First-principles data

Q: What does PBE give for Sr at the Ca position (Sr_Ca) (5-fold site) in Ca4AlBi [No. 99] (site fraction 1/16)?
A: The unit-cell edge length a is 4.881 Å, the c is 8.501 Å, the average distance from the dopant site to its 5 nearest neighbors is 3.544 Å and the ΔV/V (per-atom volumes) is 1.177 %.

Task: estimate the PET-OMat-S (machine-learned potential) result for Ti$_3$Co [Pm$\bar{3}$m].
Answer: average volume per atom 15.2 Å^3/atom

Task: estimate the PBEsol result for rutile-type vanadium(II) fluoride.
Answer: unit-cell edge length a 4.726 Å, c 3.238 Å, mass density 4.084 g/cm^3, mean nearest-neighbor separation 2.051 Å and minimum distance between any two atoms 2.051 Å
Measurements on it find a = 4.8, c = 3.24 Å (rutile, X-ray diffraction) and a density of 3.96 g/cm³ (293 K).

Q: What does PET-MAD-S 1.6 (machine-learned potential) give for ordered Na$_{0.25}$Li$_{0.75}$F [Pm$\bar{3}$m]?
A: The average volume per atom is 9.4 Å^3/atom.

Task: estimate the r2SCAN+D3(BJ) result for the (11$\bar{2}$0) face of ordered Cd$_{0.5}$Zn$_{0.5}$S$_{0.5}$Se$_{0.5}$ [R3m] (10.0-Å-thick slab).
Answer: ionisation energy 5.99 eV

Task: estimate the PBEsol result for PbSnSSe [R3m].
Answer: ΔE$_f$ -0.49 eV/atom

Task: estimate the PBEsol result for the (110) face of L21 Co$_2$MnGa (8.0-Å-thick slab).
Answer: specific surface energy 2.48 J/m2

Q: What does r2SCAN give for the (10$\bar{1}$0) face of Mg$_2$Pb (magnesium plumbide) [P$\bar{3}$m1] (11.7-Å-thick slab)?
A: The DOS within ~0.2 eV of E$_F$ is 0.357 states/eV per atom.

Task: estimate the HSE06@PBE result for a (100) surface slab of ordered Mg$_{0.8}$Zn$_{0.2}$O (~13 Å thick ({211} of the parent cubic lattice), outermost Mg replaced by Sn).
Answer: theoretical bandgap 2.46 eV

Task: estimate the PBE result for a titanium substitutional on tantalum in δ-TaNi$_3$ (on 1 of 8 sublattice sites).
Answer: substitutional energy -0.30 eV

Q: What does PBEsol give for neutral antisite aluminum on the gallium sublattice in ordered AgAl$_{0.5}$Ga$_{0.5}$S$_2$ [I$\bar{4}$] (32-atom supercell, referenced to the pure elements)?
A: The formation energy is -0.97 eV.

Task: estimate the r2SCAN result for the (010) surface of FeB-type YPt [Pnma] (9.0 Å film).
Answer: WF 3.53 eV